Relaxed structures from a DFT study of an ordered monolayer of the thiol C18H38S (R-SH → RS* + ½ H2, R = octadecyl) on bare ZrN(100)

They can include metastable forms, forms that only their symmetry keeps from distorting, and reference structures, such as a clean host or a free molecule. Many lattices were held, and may come from another functional. Learned potentials proposed many of the starting structures, and made any amorphous part.

A slab (18 C, 37 H, 8 N, 1 S and 8 Zr atoms), relaxed in rev-vdW-DF2 with the first 8 atoms held:
72
Lattice="4.4883 0.8977 0 -0.8977 4.4883 0 0 0 48" pbc="T T F"
N 0 0 1
Zr 2.244 0.449 1
Zr -0.449 2.244 1
N 1.795 2.693 1
Zr 0 0 3.289
N 2.244 0.449 3.289
N -0.449 2.244 3.289
Zr 1.795 2.693 3.289
Zr 2.249 0.457 5.584
Zr 4.034 3.135 5.575
N 1.785 2.701 5.663
N -0.886 4.482 5.659
N 2.296 0.525 7.814
N 3.991 3.07 7.79
Zr 1.777 2.702 7.92
Zr -0.883 4.477 7.918
S 0.28 3.381 10.119
H 2.726 0.698 10.627
C 1.095 4.603 11.218
H 1.221 0.821 11.567
H 2.572 3.238 11.997
C 1.782 3.905 12.388
H 4.046 1.025 12.89
H 1.046 3.259 12.904
C 2.39 4.883 13.395
H 2.506 1.091 13.755
H 3.805 3.471 14.226
C 3.026 4.17 14.589
H 0.816 0.36 15.138
H 2.261 3.536 15.081
C 3.633 5.117 15.623
H 3.752 1.331 15.98
H 0.541 2.792 16.46
C -0.24 3.491 16.818
H 3.475 3.755 17.296
H 2.032 0.576 17.387
C 0.361 4.429 17.864
H 0.477 0.639 18.224
H 1.758 3 18.697
C 0.974 3.695 19.056
H 0.201 3.057 19.529
H 3.242 0.779 19.636
C 1.569 4.631 20.108
H 1.683 0.839 20.466
H 2.963 3.2 20.945
C 2.178 3.896 21.302
H 1.403 3.259 21.773
H 4.446 0.979 21.883
C 2.771 4.833 22.354
H 2.885 1.042 22.707
H -0.327 2.506 23.2
C 3.375 4.1 23.552
H 2.598 3.463 24.02
H 1.15 0.288 24.138
C -0.526 4.14 24.606
H 4.072 1.246 24.956
H 0.87 2.721 25.46
C 0.074 3.409 25.807
H 3.786 3.662 26.267
H 2.311 0.511 26.41
C 0.641 4.351 26.869
H 0.738 0.546 27.214
H 2.06 2.961 27.733
C 1.241 3.624 28.072
H 0.476 2.955 28.515
H 3.423 0.754 28.706
C 1.766 4.571 29.152
H 1.84 0.74 29.488
H 3.21 3.203 30.053
C 2.366 3.845 30.355
H 1.616 3.197 30.839
H 2.736 4.554 31.113

A slab (18 C, 37 H, 8 N, 1 S and 8 Zr atoms), relaxed in rev-vdW-DF2 with the first 8 atoms held:
72
Lattice="4.4883 0.8977 0 -0.8977 4.4883 0 0 0 48" pbc="T T F"
N 0 0 1
Zr 2.244 0.449 1
Zr -0.449 2.244 1
N 1.795 2.693 1
Zr 0 0 3.289
N 2.244 0.449 3.289
N -0.449 2.244 3.289
Zr 1.795 2.693 3.289
Zr 4.033 3.147 5.576
Zr 1.355 4.932 5.586
N 0.009 0.011 5.662
N 1.79 2.681 5.664
N 3.969 3.192 7.789
N 1.425 4.888 7.818
Zr 0.01 0.017 7.921
Zr 1.784 2.678 7.922
S 0.657 1.482 10.116
H 1.81 4.774 10.636
C 1.843 0.642 11.231
H 0.439 4.234 11.63
H 2.923 2.373 11.933
C 2.307 1.56 12.359
H 1.426 2.039 12.825
H 3.06 4.776 12.966
C 3.098 0.809 13.432
H 1.563 4.502 13.866
H -0.198 1.579 14.124
C 3.6 1.723 14.549
H 2.748 2.298 14.962
H -0.268 3.945 15.265
C 4.298 0.972 15.682
H 2.688 4.746 16.139
H 1.114 1.681 16.312
C 0.371 0.995 16.765
H 4.05 2.542 17.152
H 0.916 4.065 17.54
C 1.021 0.246 17.928
H -0.627 4.069 18.4
H 2.377 1.826 18.516
C 1.615 1.174 18.988
H 0.826 1.857 19.36
H 2.132 4.237 19.799
C 1.346 4.924 20.169
H 0.582 4.279 20.647
H 3.61 2.014 20.74
C 2.843 1.373 21.218
H 2.058 2.065 21.582
H 3.353 4.439 22.045
C 2.568 5.131 22.407
H 1.802 4.491 22.887
H 0.342 1.329 22.969
C 4.064 1.587 23.45
H 3.278 2.279 23.81
H 0.091 3.765 24.285
C -0.698 4.454 24.644
H 3.025 4.709 25.123
H 1.554 1.556 25.21
C 0.789 0.913 25.688
H -0.001 1.602 26.045
H 1.305 3.994 26.527
C 0.512 4.68 26.884
H -0.253 4.034 27.358
H 2.759 1.784 27.46
C 1.992 1.138 27.933
H 1.199 1.825 28.287
H 2.507 4.223 28.77
C 1.713 4.903 29.129
H 0.947 4.254 29.596
H 3.952 2.025 29.736
C 3.183 1.368 30.177
H 2.395 2.017 30.595
H 3.649 0.822 31.013

A slab (18 C, 37 H, 8 N, 1 S and 8 Zr atoms), relaxed in rev-vdW-DF2 with the first 8 atoms held:
72
Lattice="4.4883 0.8977 0 -0.8977 4.4883 0 0 0 48" pbc="T T F"
N 0 0 1
Zr 2.244 0.449 1
Zr -0.449 2.244 1
N 1.795 2.693 1
Zr 0 0 3.289
N 2.244 0.449 3.289
N -0.449 2.244 3.289
Zr 1.795 2.693 3.289
Zr 4.032 3.147 5.585
Zr 1.355 4.933 5.576
N 0.008 0.012 5.662
N 1.788 2.682 5.664
N 3.965 3.194 7.815
N 1.422 4.888 7.79
Zr 0.013 0.015 7.921
Zr 1.79 2.676 7.92
S 1.115 1.184 10.115
H 3.801 3.632 10.618
C -0.097 2.011 11.214
H 3.689 2.14 11.58
H 1.269 3.502 11.96
C 0.613 2.712 12.368
H 1.27 1.984 12.881
H 3.495 4.972 12.886
C -0.353 3.321 13.384
H 3.447 3.435 13.757
H 1.058 4.75 14.193
C 0.377 3.961 14.565
H 1.029 3.2 15.039
H 4.179 1.724 15.162
C -0.554 4.548 15.624
H 3.255 4.652 15.993
H 1.759 1.48 16.446
C 1.094 0.671 16.807
H 0.867 4.392 17.243
H 4.008 2.896 17.487
C 0.18 1.212 17.905
H 3.995 1.299 18.247
H 1.588 2.609 18.784
C 0.948 1.764 19.105
H 1.645 0.981 19.47
H -0.605 3.031 19.945
C 0.056 2.201 20.266
H 3.872 2.26 20.534
H 1.45 3.518 21.289
C 0.854 2.61 21.505
H 1.59 1.81 21.722
H -0.662 3.705 22.623
C 0 2.826 22.755
H 3.816 2.851 22.877
H 1.587 2.16 24.047
C 0.837 2.978 24.027
H 1.42 3.92 23.992
C 0.022 2.91 25.319
H 3.846 2.922 25.27
H -0.649 3.789 25.397
H 1.623 1.977 26.417
C 0.892 2.797 26.572
H 1.494 3.718 26.702
H 3.932 2.529 27.667
C 0.102 2.505 27.848
H -0.575 3.353 28.077
H 1.701 1.399 28.786
C 0.993 2.21 29.055
H 1.62 3.094 29.284
H 4.057 1.828 30.051
C 0.215 1.793 30.303
H -0.471 2.61 30.598
H 1.789 0.59 31.213
C 1.118 1.425 31.479
H 1.753 2.277 31.777
H 0.533 1.116 32.36

A slab (36 C, 74 H, 20 N, 2 S and 20 Zr atoms), relaxed in rev-vdW-DF2 with the first 20 atoms held:
152
Lattice="0 11.6696 0 -4.4883 -0.8977 0 0 0 48" pbc="T T F"
Zr -2.244 -0.449 1
N 0 0 1
N -2.693 1.795 1
Zr -0.449 2.244 1
Zr -3.142 4.04 1
N -0.898 4.488 1
N -3.591 6.284 1
Zr -1.346 6.732 1
Zr -4.04 8.528 1
N -1.795 8.977 1
N -2.244 -0.449 3.289
Zr 0 0 3.289
Zr -2.693 1.795 3.289
N -0.449 2.244 3.289
N -3.142 4.04 3.289
Zr -0.898 4.488 3.289
Zr -3.591 6.284 3.289
N -1.346 6.732 3.289
N -4.04 8.528 3.289
Zr -1.795 8.977 3.289
Zr -1.36 6.741 5.548
Zr -0.459 2.228 5.554
Zr -3.159 4.036 5.599
N -0.913 4.485 5.624
N -3.604 6.285 5.638
Zr -4.016 8.543 5.585
Zr -2.219 11.219 5.583
N -4.462 -0.892 5.668
N -2.706 1.787 5.653
N -1.773 8.98 5.666
N -0.532 2.275 7.772
Zr -0.932 4.484 7.792
N -1.412 6.676 7.758
N -3.966 8.599 7.823
N -2.143 11.184 7.818
Zr -4.45 -0.865 7.922
Zr -2.717 1.786 7.903
N -3.174 4.033 7.939
Zr -3.607 6.29 7.881
Zr -1.74 8.963 7.912
S -3.82 0.63 10.132
S -0.304 8.093 10.133
H -1.647 6.084 10.22
H -1.782 11.063 10.588
H -3.801 4.49 10.916
C -1.068 6.66 10.973
C -2.604 -0.213 11.214
H -3.664 9.577 11.322
H -1.177 3.913 11.673
C -0.041 5.767 11.661
H -1.806 7.041 11.698
H -2.164 0.553 11.876
C -3.252 10.334 12.019
C -0.686 4.593 12.399
H -3.943 5.478 12.376
H -1.404 9.28 12.406
H -3.375 2.508 12.573
H -4.116 10.733 12.582
H -3.387 7.796 13.015
C -2.276 9.649 12.978
H -1.491 4.972 13.059
C -4.171 2.901 13.234
H -0.775 1.936 13.294
C -2.919 8.491 13.742
H -1.875 10.39 13.698
H -3.67 3.588 13.945
C -0.322 2.649 14.01
H -1.097 7.348 14.002
H -2.987 0.623 14.309
H -3.753 8.871 14.363
H -1.159 3.04 14.622
H -3.047 5.866 14.647
C -1.935 7.723 14.623
C -3.825 1.014 14.916
H -0.434 0.05 14.995
C -2.572 6.556 15.374
H -1.473 8.419 15.352
H -3.37 1.736 15.624
H -0.764 5.386 15.6
C -4.464 -0.129 15.703
H -3.398 6.932 16.008
H -2.642 10.411 15.999
C -1.582 5.776 16.237
H -0.812 1.164 16.312
H -2.696 3.921 16.289
C -3.48 10.8 16.608
H -0.1 9.841 16.676
C -2.223 4.621 17.006
H -1.098 6.468 16.955
H -3.024 -0.153 17.32
H -0.413 3.46 17.261
C -4.118 9.651 17.387
H -3.049 5.01 17.632
H -2.303 8.502 17.65
C -1.236 3.856 17.886
H -2.346 2 17.959
H -0.459 10.94 18.009
H -4.248 7.042 18.338
C -3.13 8.893 18.273
H -0.759 4.561 18.597
C -1.879 2.711 18.668
H -0.063 1.566 18.943
C -3.769 7.744 19.05
H -2.659 9.6 18.985
H -2.709 3.106 19.285
H -1.958 6.584 19.298
H -1.999 0.103 19.64
C -0.892 1.96 19.562
H -0.103 9.035 19.679
C -2.78 6.977 19.927
H -3.895 5.122 19.988
C -1.529 0.815 20.347
H -0.424 2.674 20.27
H -2.302 7.677 20.64
H -4.196 10.448 20.61
C -3.423 5.827 20.702
H -2.356 1.208 20.969
H -1.609 4.674 20.972
C -0.535 0.066 21.234
H -4.25 6.221 21.324
H -1.634 9.874 21.319
H -3.521 3.194 21.643
C -2.44 5.066 21.59
H -0.065 0.78 21.94
C -1.161 10.587 22.023
H -1.972 5.772 22.305
H -3.831 8.542 22.265
C -3.087 3.917 22.363
H -1.255 2.817 22.709
H -1.984 10.975 22.652
C -0.157 9.84 22.9
H -3.94 4.305 22.95
H -1.278 7.993 23.013
H -3.185 1.307 23.302
C -2.12 3.185 23.294
H -4.16 9.658 23.593
C -0.778 8.699 23.706
H -3.45 6.651 23.904
C -2.763 2.015 24.039
H -1.705 3.902 24.029
H -0.922 0.896 24.392
H -1.581 9.101 24.354
H -3.623 2.386 24.627
C -4.252 7.039 24.558
H -0.88 6.066 24.677
C -1.788 1.278 24.958
C -0.382 6.785 25.349
H -3.758 7.745 25.252
H -2.269 0.42 25.456
H -1.4 1.948 25.743
H -4.11 5.336 25.925
H -1.144 7.151 26.057

A slab (36 C, 74 H, 20 N, 2 S and 20 Zr atoms), relaxed in rev-vdW-DF2 with the first 20 atoms held:
152
Lattice="0 11.6696 0 -4.4883 -0.8977 0 0 0 48" pbc="T T F"
Zr -2.244 -0.449 1
N 0 0 1
N -2.693 1.795 1
Zr -0.449 2.244 1
Zr -3.142 4.04 1
N -0.898 4.488 1
N -3.591 6.284 1
Zr -1.346 6.732 1
Zr -4.04 8.528 1
N -1.795 8.977 1
N -2.244 -0.449 3.289
Zr 0 0 3.289
Zr -2.693 1.795 3.289
N -0.449 2.244 3.289
N -3.142 4.04 3.289
Zr -0.898 4.488 3.289
Zr -3.591 6.284 3.289
N -1.346 6.732 3.289
N -4.04 8.528 3.289
Zr -1.795 8.977 3.289
Zr -3.152 4.024 5.549
Zr -2.252 -0.445 5.585
Zr -0.442 2.232 5.584
N -0.911 4.48 5.638
N -3.593 6.282 5.622
Zr -1.349 6.731 5.598
Zr -4.031 8.543 5.554
N -0.008 -0.003 5.67
N -2.686 1.794 5.669
N -1.785 8.982 5.651
N -2.31 -0.404 7.817
N -0.387 2.194 7.817
N -3.226 4.065 7.763
Zr -3.595 6.277 7.79
N -3.959 8.496 7.776
Zr -2.686 1.822 7.916
Zr -0.911 4.474 7.885
N -1.35 6.728 7.936
Zr -1.774 8.977 7.904
Zr -0.007 11.636 7.922
S -1.626 3.185 10.125
S -0.739 10.1 10.142
H -3.526 4.674 10.247
H -2.735 -0.247 10.448
C -2.803 4.283 10.993
H -1.519 6.028 10.981
C -2.052 10.893 11.143
H -2.646 10.097 11.623
H -0.835 0.927 11.652
H -3.391 3.674 11.7
C -2.099 5.431 11.714
H -3.76 6.83 11.736
C -1.492 0.203 12.165
H -3.271 1.431 12.154
H -1.36 5.015 12.424
C -3.08 6.338 12.46
H -1.764 8.051 12.662
C -2.595 0.968 12.9
H -0.859 11.332 12.893
H -3.724 5.716 13.113
H -1.408 2.74 13.215
C -2.389 7.405 13.311
H -4.059 8.769 13.387
H -3.222 0.266 13.483
C -2.031 2.051 13.818
H -3.808 3.293 13.845
H -1.688 6.913 14.016
C -3.379 8.262 14.099
H -2.089 9.977 14.393
H -1.34 1.59 14.551
C -3.096 2.849 14.569
H -4.024 7.602 14.713
H -1.892 4.632 14.808
C -2.718 9.301 15.004
H -4.426 10.623 15.109
H -3.699 2.166 15.197
C -2.502 3.956 15.439
H -4.244 5.242 15.472
H -2.022 8.793 15.702
C -3.724 10.127 15.807
H -2.459 0.193 16.09
H -1.795 3.508 16.165
C -3.546 4.776 16.196
H -4.346 9.449 16.423
H -2.318 6.54 16.451
C -3.082 -0.485 16.705
H -0.322 1.71 16.782
H -4.166 4.101 16.819
C -2.93 5.862 17.077
H -0.173 8.055 17.14
H -2.382 10.694 17.411
C -4.105 0.335 17.491
H -2.864 2.09 17.757
H -2.222 5.394 17.791
C -3.962 6.678 17.854
H -0.234 0.555 18.113
H -2.719 8.429 18.13
C -3.481 1.412 18.378
H -0.728 3.602 18.439
H -0.093 6.896 18.47
C -3.338 7.749 18.747
H -0.579 9.944 18.813
H -2.778 0.938 19.093
C -0.025 3.128 19.154
H -3.279 3.991 19.424
H -2.637 7.269 19.458
C -4.369 8.565 19.526
H -0.642 2.45 19.773
H -3.129 10.317 19.811
C -3.896 3.31 20.043
H -1.146 5.495 20.102
H -0.502 8.781 20.139
C -3.747 9.633 20.424
H -0.992 0.152 20.495
H -3.194 2.837 20.758
C -0.444 5.022 20.818
H -3.7 5.883 21.095
H -3.044 9.151 21.133
C -0.292 11.339 21.207
H -1.061 4.34 21.434
H -3.542 0.523 21.504
C -4.319 5.202 21.711
H -1.564 7.392 21.766
H -0.912 10.653 21.816
C -4.167 -0.16 22.111
H -1.403 2.041 22.156
H -3.619 4.727 22.427
C -0.868 6.913 22.483
H -3.474 -0.64 22.829
H -4.121 7.771 22.774
C -0.721 1.55 22.879
H -1.492 6.233 23.094
H -3.95 2.383 23.205
C -0.257 7.986 23.384
H -1.991 9.271 23.428
H -1.356 0.867 23.475
C -0.114 2.611 23.797
H -1.828 3.922 23.789
H -4.051 6.611 24.104
C -1.3 8.798 24.152
H -3.939 1.221 24.536
C -1.163 3.444 24.534
H -0.063 10.567 24.476
H -1.922 8.111 24.755
H -4.404 4.306 24.87
H -1.811 2.773 25.127
C -0.691 9.87 25.055
C -0.559 4.515 25.441
H -1.469 10.461 25.564
H -0.053 9.416 25.831
H -1.34 5.117 25.934
H -4.425 3.163 26.23

A slab (36 C, 74 H, 20 N, 2 S and 20 Zr atoms), relaxed in rev-vdW-DF2 with the first 20 atoms held:
152
Lattice="-3.5906 6.2836 0 -6.2836 -3.5906 0 0 0 48" pbc="T T F"
Zr -6.732 -1.347 1
N -4.488 -0.898 1
Zr -2.244 -0.449 1
N 0 0 1
N -7.181 0.898 1
Zr -4.937 1.346 1
N -2.693 1.795 1
Zr -7.63 3.142 1
N -5.386 3.591 1
Zr -3.142 4.04 1
N -6.732 -1.347 3.289
Zr -4.488 -0.898 3.289
N -2.244 -0.449 3.289
Zr 0 0 3.289
Zr -7.181 0.898 3.289
N -4.937 1.346 3.289
Zr -2.693 1.795 3.289
N -7.63 3.142 3.289
Zr -5.386 3.591 3.289
N -3.142 4.04 3.289
Zr -6.734 -1.343 5.612
Zr -2.232 -0.432 5.563
Zr -4.951 1.328 5.575
Zr -7.648 3.152 5.566
N -5.386 3.59 5.63
Zr -3.125 4.026 5.57
N -4.485 -0.895 5.653
N -7.187 0.902 5.661
N -2.699 1.791 5.66
N -9.87 2.689 5.653
N -2.161 -0.479 7.774
N -5.014 1.381 7.822
N -7.595 3.212 7.79
Zr -5.382 3.592 7.773
N -3.179 3.964 7.8
Zr -4.483 -0.867 7.912
Zr -7.227 0.907 7.917
Zr -2.705 1.748 7.912
Zr -9.834 2.7 7.913
N -6.735 -1.346 7.969
S -3.358 0.173 10.122
S -8.462 1.989 10.159
H -3.893 3.884 10.301
H -5.28 1.518 10.771
H -6.167 -0.777 10.932
C -3.247 4.389 11.052
C -4.662 0.748 11.268
H -2.614 3.602 11.494
H -1.043 -0.356 11.672
C -5.541 -0.4 11.767
H -5.795 3.732 11.884
H -4.904 -1.251 12.072
H -4.151 1.232 12.118
C -4.109 5.063 12.117
H -7.048 0.9 12.618
H -1.677 2.109 12.676
C -5.133 4.089 12.699
C -6.428 0.038 12.933
H -3.456 5.462 12.916
H -4.612 3.193 13.087
H -2.958 -0.729 13.435
C -7.326 -1.069 13.487
H -7.645 3.293 13.547
H -6.702 -1.916 13.832
H -5.782 0.418 13.751
C -6 4.671 13.814
H -2.515 3.887 14.29
H -3.519 1.571 14.404
C -6.985 3.641 14.368
C -1.923 3.018 14.635
H -5.351 5.042 14.633
H -6.423 2.745 14.699
H -4.83 -1.25 15.202
C -2.868 1.964 15.21
H -9.45 2.726 15.279
H -7.557 -0.185 15.445
C -4.247 -2.133 15.528
H -2.283 1.096 15.571
H -4.312 3.378 15.986
H -5.366 1.093 16.109
C -8.787 3.09 16.089
H -3.583 -1.772 16.339
C -3.74 2.5 16.346
H -8.201 2.208 16.414
H -6.634 -1.81 16.925
C -4.705 1.463 16.918
H -1.375 -0.53 17.002
H -3.087 2.881 17.157
C -6.05 -2.692 17.252
H -4.134 0.58 17.265
H -6.138 2.876 17.72
C -0.718 -0.158 17.814
H -7.188 0.584 17.826
H -5.387 -2.328 18.062
C -5.564 1.994 18.065
H -3.726 5.247 18.154
C -6.524 0.949 18.634
H -2.16 1.239 18.623
H -3.2 -1.06 18.719
H -4.903 2.365 18.875
H -5.947 0.065 18.97
C -1.582 0.358 18.965
C -2.54 -0.69 19.53
H -7.954 2.351 19.459
H -2.716 3.645 19.549
H -0.924 0.728 19.777
C -7.376 1.466 19.792
H -5.554 4.712 19.872
H -3.977 0.713 20.338
H -5.025 -1.578 20.441
C -8.334 0.416 20.358
H -6.712 1.83 20.602
H -7.756 -0.468 20.689
C -3.4 -0.168 20.68
C -4.359 -1.215 21.248
H -3.476 5.409 21.187
H -4.528 3.115 21.284
H -2.74 0.202 21.49
C -2.9 4.524 21.519
H -3.781 -2.1 21.58
H -5.784 0.187 22.079
C -3.859 3.479 22.09
H -6.853 -2.084 22.173
H -8.515 1.295 22.326
C -5.208 -0.698 22.409
H -3.284 2.594 22.425
H -5.277 4.893 22.91
C -6.165 -1.748 22.974
H -6.348 2.613 23.033
H -4.541 -0.338 23.218
C -4.705 4.007 23.249
H -5.591 -2.646 23.273
C -5.669 2.974 23.832
H -7.547 -0.341 23.867
H -2.352 0.972 23.903
H -4.034 4.373 24.051
C -6.984 -1.248 24.164
H -5.101 2.085 24.167
H -3.48 -1.885 24.658
C -1.675 1.301 24.715
H -8.16 2.103 24.798
H -6.297 -0.926 24.972
H -1.112 0.4 25.022
C -6.503 3.511 24.996
C -7.465 2.471 25.572
H -3.084 2.71 25.606
H -5.824 3.87 25.793
C -2.503 1.818 25.892
H -6.916 1.597 25.96
H -3.212 1.057 26.256
H -8.07 2.883 26.395
H -1.854 2.104 26.737

A slab (18 C, 37 H, 12 N, 1 S and 12 Zr atoms), relaxed in rev-vdW-DF2 with the first 12 atoms held:
80
Lattice="-3.5906 6.2836 0 -4.4883 -0.8977 0 0 0 48" pbc="T T F"
Zr -2.244 -0.449 1
N 0 0 1
Zr -4.937 1.347 1
N -2.693 1.795 1
N -5.386 3.591 1
Zr -3.142 4.04 1
N -2.244 -0.449 3.289
Zr 0 0 3.289
N -4.937 1.347 3.289
Zr -2.693 1.795 3.289
Zr -5.386 3.591 3.289
N -3.142 4.04 3.289
Zr -2.244 -0.448 5.596
N 0 0 5.626
Zr -4.949 1.354 5.558
N -2.704 1.793 5.648
Zr -3.129 4.033 5.563
N -5.375 3.592 5.658
Zr -0.001 0.002 7.797
N -4.999 1.289 7.785
N -3.084 4.098 7.8
N -2.243 -0.448 7.935
Zr -2.717 1.813 7.899
Zr -5.357 3.577 7.909
S -3.916 2.796 10.147
H -5.474 0.96 10.317
H -3.183 -0.057 10.722
C -4.748 1.418 11.017
H -4.327 5.901 11.53
C -3.794 0.354 11.554
H -5.344 1.854 11.836
H -6.609 3.979 12.116
C -4.55 -0.781 12.253
H -3.075 0.819 12.254
H -4.231 3.784 12.913
C -7.237 4.452 12.897
H -0.72 0.553 13.031
H -2.033 2.732 13.555
C -3.548 4.272 13.633
H -6.54 4.946 13.601
H -4.18 1.644 14.296
C -2.685 3.21 14.312
H -4.193 4.755 14.394
H -1.976 0.592 14.937
C -3.498 2.127 15.022
H -6.491 2.796 15.036
H -4.12 -0.52 15.65
C -2.638 1.057 15.694
H -4.154 2.598 15.781
H -5.515 4.719 16.314
C -3.452 -0.035 16.387
H -1.962 1.537 16.428
H -3.173 4.502 17.03
H -4.12 0.429 17.139
C -6.181 5.185 17.067
H -5.462 2.568 17.702
C -6.994 4.094 17.765
H -5.51 5.671 17.802
H -3.098 2.33 18.426
C -6.13 3.037 18.451
H -3.175 5.459 18.514
H -0.875 1.36 19.142
C -2.447 2.843 19.159
H -5.46 3.531 19.181
H -3 0.187 19.839
C -1.571 1.815 19.874
H -3.132 3.314 19.892
H -4.354 5.526 20.522
C -2.355 0.705 20.574
H -5.419 1.436 20.613
H -6.45 4.323 21.232
H -3.043 1.152 21.318
C -5.045 5.966 21.268
H -4.204 3.36 21.916
H -0.81 0.202 22.003
C -5.807 4.84 21.968
C -4.886 3.826 22.647
H -6.495 5.276 22.716
H -5.459 3.018 23.131
H -4.262 4.307 23.418

A slab (18 C, 37 H, 12 N, 1 S and 12 Zr atoms), relaxed in rev-vdW-DF2 with the first 12 atoms held:
80
Lattice="-3.5906 6.2836 0 -4.4883 -0.8977 0 0 0 48" pbc="T T F"
Zr -2.244 -0.449 1
N 0 0 1
Zr -4.937 1.347 1
N -2.693 1.795 1
N -5.386 3.591 1
Zr -3.142 4.04 1
N -2.244 -0.449 3.289
Zr 0 0 3.289
N -4.937 1.347 3.289
Zr -2.693 1.795 3.289
Zr -5.386 3.591 3.289
N -3.142 4.04 3.289
Zr -2.258 -0.443 5.564
Zr -4.927 1.339 5.557
N -2.684 1.798 5.645
N -5.386 3.591 5.627
Zr -3.142 4.039 5.595
N -0.011 -0.002 5.661
N -4.881 1.402 7.783
Zr -5.386 3.587 7.798
N -5.89 5.776 7.802
Zr -0.031 0.019 7.911
Zr -2.675 1.773 7.898
N -3.144 4.039 7.934
S -1.502 0.823 10.151
H -4.717 1.978 10.275
H -2.669 3.425 10.774
C -5.324 1.402 11.005
H -5.456 4.202 11.52
C -1.956 3.161 11.582
H -4.628 1.07 11.793
H -3.381 5.456 12.158
H -2.535 2.556 12.306
C -5.958 3.546 12.26
H -2.652 0.004 12.891
C -7.106 4.31 12.921
H -5.19 3.298 13.018
H -3.121 4.538 13.647
C -6.675 5.59 13.635
H -5.079 0.15 13.682
H -3.442 1.993 14.262
H -5.86 5.361 14.348
C -4.235 -0.015 14.379
C -3.855 1.312 15.032
H -5.843 2.165 15.004
H -0.136 0.193 15.154
H -4.231 4.006 15.622
C -5.026 1.999 15.732
H -3.034 1.146 15.755
H -6.642 4.183 16.335
C -4.655 3.327 16.388
H -5.444 1.318 16.5
H -1.453 -0.26 16.973
H -3.845 3.161 17.123
C -5.835 4.015 17.073
H -3.864 -0.084 17.691
C -5.468 5.34 17.735
H -6.261 3.332 17.835
H -2.266 1.75 18.33
C -3.056 -0.259 18.426
H -4.658 5.171 18.471
C -2.678 1.061 19.094
H -4.657 1.946 19.099
H -7.072 5.339 19.184
H -2.983 3.732 19.715
H -1.855 0.885 19.811
C -3.836 1.752 19.815
C -3.417 3.061 20.482
H -5.371 4.001 20.492
H -4.258 1.069 20.579
H -3.655 5.754 21.045
H -2.599 2.857 21.199
C -4.547 3.797 21.203
C -4.085 5.11 21.835
H -2.435 -0.172 21.881
H -4.977 3.14 21.985
H -3.256 4.901 22.536
C -5.191 5.873 22.562
H -1.227 0.539 22.979
H -5.604 5.28 23.395

A slab (18 C, 37 H, 12 N, 1 S and 12 Zr atoms), relaxed in rev-vdW-DF2 with the first 12 atoms held:
80
Lattice="-3.5906 6.2836 0 -4.4883 -0.8977 0 0 0 48" pbc="T T F"
Zr -2.244 -0.449 1
N 0 0 1
Zr -4.937 1.347 1
N -2.693 1.795 1
N -5.386 3.591 1
Zr -3.142 4.04 1
N -2.244 -0.449 3.289
Zr 0 0 3.289
N -4.937 1.347 3.289
Zr -2.693 1.795 3.289
Zr -5.386 3.591 3.289
N -3.142 4.04 3.289
Zr -4.937 1.347 5.593
N -2.693 1.796 5.626
N -5.374 3.592 5.647
Zr -3.134 4.052 5.558
Zr -5.845 5.822 5.562
N -0.011 -0.002 5.658
N -2.323 -0.417 7.794
Zr -2.697 1.798 7.799
N -3.059 4.01 7.79
N -4.94 1.345 7.93
Zr -5.371 3.616 7.894
Zr -3.613 6.263 7.904
S -4.663 5.012 10.133
H -3.904 2.084 10.417
H -2.429 4.158 10.522
C -3.386 4.096 11.072
C -3.749 2.645 11.367
H -1.741 1.878 11.661
H -3.239 -0.108 11.805
H -4.728 2.61 11.88
H -3.241 4.641 12.019
C -2.691 1.945 12.225
C -3.092 0.545 12.686
H -1.061 -0.033 13.136
H -2.483 2.573 13.113
H -5.836 4.127 13.097
H -4.064 0.598 13.208
C -2.053 -0.077 13.621
C -5.946 4.758 13.999
H -7.006 4.676 14.303
H -4.93 2.159 14.448
H -1.976 0.54 14.539
H -4.003 4.399 14.889
C -5.066 4.206 15.121
C -5.256 2.707 15.353
H -6.335 2.485 15.466
H -4.19 0.151 15.84
H -5.275 4.761 16.057
H -3.435 2.442 16.499
C -4.505 2.165 16.57
C -4.623 0.648 16.73
H -1.206 1.263 16.741
H -7.22 4.369 17.287
H -4.882 2.665 17.483
C -3.951 0.111 17.993
H -2.878 0.388 17.989
H -4.258 5.501 18.144
C -7.673 4.879 18.16
H -2.214 3.218 18.777
H -4.385 0.615 18.879
C -7.039 4.353 19.448
H -5.965 4.627 19.468
H -3.764 3.462 19.585
C -2.692 3.739 19.63
H -1.697 1.205 20.251
H -7.493 4.872 20.315
C -2.093 3.221 20.94
H -3.265 1.403 21.038
H -5.516 2.624 21.001
C -2.201 1.704 21.102
H -4.818 5.427 21.74
H -2.596 3.717 21.794
C -1.607 1.187 22.413
H -5.031 0.588 22.471
C -1.725 -0.329 22.571
H -6.372 5.636 22.572
H -2.109 1.689 23.261
H -4.86 5.606 23.511
